Simulation summary

With r²SCAN+rVV10 shifted to the HSE06 gap, we obtain for orthorhombic RbCaAlS₃ in Cmcm an index of refraction along a at a wavelength of 589 nm of 2.04, a refractive index n along [010] at λ = 589 nm of 2.00 and a nc(589 nm) of 2.06. Calculations on triclinic RbPaH₂Cl₈ in P1̄ with r²SCAN+rVV10 shifted to the HSE06 gap yield a refractive index at 589 nm in a direction 16° from the b axis of 1.75, a n(589 nm) at 36° from c of 1.78 and a refractive index at 589 nm for light polarized at 35° to a of 1.82. With r²SCAN shifted to the HSE06 gap, we obtain for monoclinic Li₈Bi₂PdO₁₀ in C2/m a refractive index n along [010] at λ = 589 nm of 2.08, a refractive index at 589 nm for light polarized at 18° to a of 2.12 and a n(589 nm) at 34° from c of 2.36. Calculations on monoclinic LiLa₂WO₆ in P2₁/c with r²SCAN+U shifted to the HSE06 gap yield a refractive index n along [010] at λ = 589 nm of 2.33, a refractive index at 589 nm for light polarized at 6° to a of 2.40 and a refractive index at 589 nm for light polarized nearly perpendicular to the ab plane of 2.54. Calculations on Na5P3O10·6H2O in P-1 with r²SCAN+rVV10 shifted to the HSE06 gap yield a n(589 nm, E nearly ⊥ ac) of 1.48, a refractive index at 589 nm for light polarized nearly perpendicular to the ab plane of 1.48 and a refractive index at 589 nm for light polarized at 8° to a of 1.49. Calculations on Cs6SnCl8 in R-3 with r²SCAN+rVV10 shifted to the HSE06 gap yield a no(589 nm) of 1.75 and a nc(589 nm) of 1.74. With r²SCAN shifted to the HSE06 gap, we obtain for tetragonal LiPN₂ in P4₃2₁2 a no(589 nm) of 1.99 and a nc(589 nm) of 1.98. Calculations on trigonal calcium astatide in P3̄m1 with r²SCAN shifted to the HSE06 gap with spin–orbit coupling yield a no(589 nm) of 2.29 and a nc(589 nm) of 2.25.